compound  case  theory  remark  shortest bond length O-Hf [Å]  longest bond length O-Hf [Å]  bond length O-Hf (to the adsorbate) [Å]
amorphous HfO2 with 6.7 OH groups/nm²  surface O atom (bonded to 2 Hf, and to Hf of the adsorbate; 0.8 Å below the adsorbate-free surface's top heavy atom) beside reacted Hf(NEtMe)4 (turned into C12H33HfN4 (with H from the slab, on O)), areal coverage of 0.42 per square nanometer  r2SCAN+rVV10  one small patch, and a learned potential made the glass; other products may be lower  2.05  2.17  2.14